Simulation summary

Formula  Space group  System  Theory  Remark  Isotropic component of the ¹⁷⁷Hf hyperfine tensor [MHz]  b(¹⁷⁷Hf) in A∥ = a + 2b [MHz]
monoclinic HfO₂  P2₁/c, no. 14  Ti replacing Hf, charge -1, spin 1/2, about C1 symmetry, nucleus: Hf with 7 O at 2.05 to 2.26 Å, 3.4 Å from the atom with the most spin  DFT-HSE06  hardly checked against measurements for such a metal; the isotropic part lacks core polarization  7.71  0.19